breakdown of Rh(C₂H₅)F₅ already adsorbed on rhodium (111) into RhF₅* and C₂H₅* | RPBE//rev-vdW-DF2 (remark: a much lower path may exist) | activation energy from the adsorbed reactant 1.75 eV
intermetallic IrAl in Pm3̄m, isolated [110] wire in vacuum, 0.49 nm in diameter,, Al₃Ir₃ per period, 6 atoms in total | PBEsol on rescaled r2SCAN geometries (remark: this method missed its lab check on elements' work functions; counted from a Fermi level inside its gap) | work function Φ 4.63 eV
SiH* dissociation into H* and Si* on Br-covered Mo(110) (6.2 Br atoms nm⁻²), surface cell area 1.12 nm² | RPBE//rev-vdW-DF2 | activation energy from the adsorbed reactant 0.55 eV | reverse barrier height, E_b,rev, from products at infinite separation on the surface 0.56 eV | transition-state energy relative to that on the clean surface, both referenced to the gas phase 0.76 eV
2D MoS₂ (one monolayer thick) after uptake of 1.4 H atoms per nm², 1.40 nm² surface cell | r2SCAN+rVV10 | mean net atomic charge (Bader) before modification, surface S that gains 1 added H neighbours -0.66 e | mean atoms-in-molecules (AIM) Bader charge after the modification for surface S having 1 added H in its coordination shell -0.47 e | average backbond length to Mo before the modification for surface S bound to 1 of the added H (intact backbonds only) 2.403 angstrom | mean d(S–Mo) of intact back bonds, post-modification, surface S with 1 added H 2.471 angstrom
amorphous Al2O3 on amorphous InGaZnO4, O atom (bonded to 1 H at 0.97 Å, 1 Al at 1.94 Å and 1 Ga at 1.95 Å; bonded to the added H; 0.8 Å into the amorphous InGaZnO4 from the interface) at a Ga vacancy with added 2 H (charge +1; 2.0 Å into the amorphous InGaZnO4 from the interface) in a stack | HSE06 ΔSCF (remark: atoms' shifts narrowly missed their lab check; one small model of the interface; includes a wider rearrangement of the stack; a lower structure may be missing) | ΔE_B(O 1s) referenced to the average line position inside the a-InGaZnO₄ layer without the defect 1.36 eV
Mo-terminated A15 Mo3Si(100) with a flat, clean surface, 1×1 surface unit cell | r2SCAN + Boltzmann transport (remark: this method missed its lab check on pure metals) | non-specularity 1 − p of electron scattering (0 if specular) 0.104 | current-direction-averaged slope of film resistivity versus inverse thickness per surface, thick-film limit 2.08 μΩ cm nm | Δρ·d per surface (thick-film limit, current along the less resistive of two orthogonal surface axes) 1.85 μΩ cm nm | resistivity increase times film thickness per surface in the thick-film limit, for current along the more resistive of two perpendicular surface axes 2.30 μΩ cm nm | fraction of drift momentum lost in electron scattering, 1 - p, before relaxation (0 if specular) 0.117 | (ρ_film − ρ_0)·t/2 for a thick film with two identical, totally diffuse surfaces 19.95 μΩ cm nm
niobium incorporated at one Al lattice site 5.8 Å beneath the RuAl(100) surface (Al-terminated) | RPBE on rescaled rev-vdW-DF2 geometries (remark: the same calculation in rev-vdW-DF2 missed its lab check on pure metals) | Nb-for-Al substitution energy vs. solid niobium and aluminum -0.20 eV
monoclinic ZrO₂, Cl on the O site (ClO), charge -1, on the O site with 3 Zr at 2.05 to 2.16 Å, atom: O with 4 Zr at 2.06 to 2.28 Å, 4.4 Å from the defect | r2SCAN ΔSCF (remark: such values missed their lab check; less sure, as charge may have moved towards the hole) | O 1s core-level shift relative to the same site in the perfect crystal 0.22 eV | O 1s core-level binding energy shift relative to the average over O sites in the perfect crystal 0.44 eV | screening contribution to the O 1s binding-energy shift with respect to the corresponding site in the pristine crystal -0.05 eV
Si in place of C close to the boundary between the SiO₂ film and the 4H-SiC(112̄0) substrate, 3.7 Å into the 4H-SiC from interface 2, at a site bonded to 4 Si, Fermi level at the VBM of 4H-SiC, against Si and graphite | HISS (remark: one site in one model; includes a wider rearrangement of the stack; not converged with the cell's size; its depth differs with its charge; not checked against measurements) | formation energy of the +4 charge state -1.70 eV | formation energy of the +3 charge state -0.66 eV | formation energy of the +2 charge state 0.45 eV
quartz (SiO₂) in P3₂21, Al on the Si site next to N on the O site (AlSi–NO), charge +1, spin 1/2, about C1 symmetry, nucleus: O with 1 N at 1.34 Å and 1 Si at 1.73 Å, 1.34 Å from the atom with the most spin | PBEsol on HSE06 geometries | ¹⁷O Fermi contact term -14.5 MHz | ¹⁷O axial hyperfine parameter b with A∥ = a + 2b -48.8 MHz | C_Q(¹⁷O) -12.4 MHz | spin density integrated over the atom's Voronoi cell 0.282 electrons
gaseous ZrCp⁺, triplet, cation of: (cyclopentadienyl)zirconium | ωB97X-D3(BJ) | q_Hirshfeld(Zr) 0.86 e | q_Hirshfeld(Cp) 0.13 e | Hirshfeld atomic spin population of zirconium 1.76 | integrated spin density on the cyclopentadienyl moiety (Hirshfeld partitioning) 0.24
a-Ta₂O₅ (4.7 OH/nm²), reaction Hf(NO3)4 → Hf(NO3)3* + NO3* (with one of the surface's OH pulled off it and onto the Hf), 1.27 nm² supercell | optB88-vdW//r2SCAN+rVV10 (remark: r2SCAN+rVV10 missed its lab check on barriers; one patch of a glass that a learned potential made; the slab has a lower form) | activation barrier relative to the adsorbed state 1.37 eV | transition-state level, with the zero of energy at the separated reactants -1.06 eV
AlCl3 adsorbed on graphite(0001), molecular adsorption, coverage 0.77 nm⁻² | rev-vdW-DF2//r2SCAN+rVV10 (remark: not checked against measurements) | E_ads (vs. ½ Al₂Cl₆) 0.11 eV
an isolated pair of neutral Ti and Pb atoms, lowest electronic state found, relative to the separate atoms | scalar-relativistic PBE0 (remark: not checked against measurements) | E_int at R = 0.3 Å 10098.4 eV | E_int at R = 0.35 Å 6761.3 eV | E_int at R = 0.4 Å 4634.8 eV | E_int at R = 0.45 Å 3278.5 eV | E_int at R = 0.5 Å 2389.9 eV | E_int at R = 0.6 Å 1336.1 eV
InGaZnO₄ in a low-density amorphous state at 5.53 g/cm³, Ga atom (bonded to 4 O; 3.09 Å from the defect) at interstitial H (charge -1; as a hydroxyl; nearest metals Ga at 2.3 Å, Ga at 2.4 Å, Ga at 3.0 Å, Ga at 3.0 Å and Ga at 3.1 Å) | r²SCAN (remark: not checked against measurements; a learned potential made the glass; metals trap two of the electrons, and in HSE06 such forms are almost never as stable as charge +1; includes a lasting rearrangement of the glass; without the cell's charged background, about 0.2 eV higher per unit of positive charge; with the core hole its sign may differ) | initial-state Ga 1s core-level shift (CLS) from the mean Ga binding energy in the defect-free film 0.46 eV | initial-state Ga 1s core-level binding energy shift relative to the same atom in the defect-free structure 0.15 eV
bond scission in a free Rh(CO)(PF₃) molecule to form Rh(PF₃) and CO | r2SCAN-D4//ωB97X-D3(BJ) (remark: not checked against measurements) | bond dissociation energy (BDE) at 0 K 1.92 eV
TS2 for Si–N bond cleavage in Si(NH₂)₂(OH)–NHSiH₃ (silicon nitride cluster model) by OH⁻ in water, 3 further explicit waters, etchant at 1 mol/L, associative path; at this point: H transfer | B3LYP-D4/C-PCM | internuclear distance of the scissile Si–N bond to the leaving group 1.971 angstrom | absolute value of the imaginary frequency 975 1/cm
asymmetric 27.8° grain boundary (2 -8 7)/(-10 4 1) (Σ13) in CsCl-type NiAl | RPBE (remark: not checked against measurements) | specific grain boundary energy 1.12 J/m²
chlorine-on-oxygen substitutional defect in amorphous indium-gallium-zinc oxide (In:Ga:Zn molar ratio of 3:1:1), original O-site coordination: 1 Zn + 3 In at 2.07, 2.12, 2.16 and 2.22 Å, respectively | HSE (remark: a learned potential made the glass; not checked against measurements; one site in one model; the ion has left its site, so it's more like an interstitial near a neutral vacancy) | (1+/1-) CTL below the CBM -1.02 eV
gaseous AlH(NiPr2)⁺, cation of: (diisopropylamido)hydridoaluminium | ωB97M-V//ωB97X-D3(BJ) | spin multiplicity of the lowest electronic state 1
Cu(110) surface carrying 1.4 adsorbed oxygen atoms per nm², with no termination before adsorption, 0.72 nm² surface cell | rev-vdW-DF2//r2SCAN+rVV10 (remark: r2SCAN+rVV10 missed its lab check on level shifts) | Φ 4.94 eV | work-function difference, modified minus unmodified surface 0.21 eV
amorphous Ga-Zn oxide (Ga:Zn = 5:1), O atom (bonded to 3 Ga; 2.58 Å from the defect) at an O vacancy (charge 0; the missing O was bonded to 2 Ga and 1 Zn; nearest metals Ga at 1.6 Å, Ga at 1.8 Å, Zn at 2.5 Å, Ga at 3.0 Å and Ga at 3.3 Å) | r²SCAN (remark: such values missed their lab check; a learned potential made the glass) | ¹⁷O QCC (C_Q) 4.50 MHz | EFG tensor asymmetry 0.67
monoclinic HfO₂, Re on the Hf site (ReHf), total spin moment of 2 μB in the +1 charge state and 3 μB in the 0 charge state | r²SCAN (remark: this method missed its lab check) | (1+/0) CTL above the VBM 2.39 eV | donor ionization energy (1+/0) 2.19 eV
In-Ga-Zn oxide (amorphous, 1:1:2 metal atomic ratio), Zn atom (neighbours O at 1.93, 1.94, 1.94 and 2.33 Å; nearest metal Ga at 2.82 Å; 2.37 Å from the defect) at an O vacancy (charge +2; the missing O was bonded to 2 Ga and 1 Zn; nearest metals Ga at 2.1 Å, Zn at 2.4 Å, Zn at 3.1 Å, Ga at 3.2 Å and Zn at 3.5 Å) | LAK ΔSCF on r2SCAN geometries (remark: not checked against measurements; a learned potential made the glass; without the cell's charged background, about 0.2 eV higher per unit of positive charge) | XPS chemical shift ΔE_b of the Zn 2p level relative to its mean in the defect-free film 0.50 eV